Q: What does PBE give for the (10-11) surface of Cu2Al3 [R-3m] (7.3 Å film)?
A: The E_vac − EF is 4.19 eV.

Q: What does PBEsol give for a (010)-oriented slab of Ni4GeSi (about 10 Å thick (on the ordered crystal's own axes), with Ti for the outermost Ge)?
A: The E_vac − EF is 3.46 eV.

Q: What does PBE+D3(BJ) give for an atomically thin sheet of MoSeTe [#11] (1 layer)?
A: The E_vac − EF is 4.67 eV.

Task: estimate the PBE result for a (0001) film of W2Mo5 (about 13 Å thick ({111} on the underlying cubic axes), with Ta for the outermost Mo).
Answer: E_vac − EF 3.62 eV

Q: What does PBE give for the (11-20) surface plane of L11 PdPt (8.4 Å film)?
A: The E_vac − EF is 5.07 eV.

Task: estimate the PBE result for the (110) surface plane of V2Nb4C3 [#12] (12.0 Å film).
Answer: E_vac − EF 3.17 eV

Task: estimate the rev-vdW-DF2 result for the (11-20) surface plane of MoP [#187] (4.8 Å film).
Answer: E_vac − EF 4.98 eV

Q: What does LDA give for the (110) surface of TiCu [P4/mmm] (5.6 Å film)?
A: The E_vac − EF is 4.19 eV.